Simulation summary

rev-vdW-DF2 predicts that the reaction H2* → 2 H* on Si-terminated PtSi(011) (axes b < a < c) has a transition-state H–H bond length for the bond being broken of 0.98 angstrom, a ν_imag of the transition state (magnitude, slab frozen) of 876 1/cm, a q_Bader(ads) at the TS of -0.27 e and a ZPVE correction to the forward barrier height of -0.02 eV.
rev-vdW-DF2 gives the reaction H2* → 2 H* on Si-terminated C54-TiSi2(111) (remark: DFT didn't follow the whole path) a transition-state H–H bond length for the bond being broken of 1.15 angstrom, a ν_imag of the transition state (magnitude, slab frozen) of 923 1/cm, a q_Bader(ads) at the TS of -0.51 e and a ZPVE correction to the forward barrier height of 0.00 eV.
rev-vdW-DF2 gives the reaction H2* → 2 H* on Ni/Si-terminated NiSi(111) precovered with 10.4 Si per nm² (supercell area of 1.16 nm²) a transition-state H–H bond length for the bond being broken of 0.85 angstrom, a ν_imag of the transition state (magnitude, slab frozen) of 144 1/cm, a q_Bader(ads) at the TS of -0.13 e and a ZPVE correction to the forward barrier height of 0.01 eV.
rev-vdW-DF2 gives the H₂* + F* → HF* + H* step on the Si-terminated (110) facet of Mo₃Si a transition-state H–H bond length for the bond being broken of 1.05 angstrom, a H-F bond length in the transition state (forming bond) of 1.21 angstrom, a ν_imag of the transition state (magnitude, slab frozen) of 867 1/cm, a q_Bader(ads) at the TS of -0.60 e and a ZPVE correction to the forward barrier height of -0.07 eV.